formula & symmetry & functional & remark & ω$_{max}$(Γ) [cm^-1] \\
\hline
Ag4I3Br & I-42m & GGA-PBEsol & without LO-TO splitting & 132 \\